DFT results

When ordered PdSe₀.₅Te₀.₅ (P6̄m2, hexagonal) ((0001) biaxial strain, ε = -2%) is calculated with GGA-PBE, the lattice constant a is 3.980 Å, the lattice constant c is 5.863 Å, the density is 8.659 g/cm³, the mean distance to the nearest neighbour is 2.717 Å, the shortest distance from Pd to its first shell of neighbours is 2.709 Å and the longest distance from Pd to its first shell of neighbours is 2.994 Å.
We ran LDA on Zr₅C₃Si₂ (R3̄m, rhombohedral) and found that its lattice constant a is 3.280 Å, its lattice constant c is 48.16 Å, its density is 6.090 g/cm³, its mean distance to the nearest neighbour is 2.379 Å, its shortest distance from C to its first shell of neighbours is 2.246 Å and its longest distance from C to its first shell of neighbours is 2.343 Å.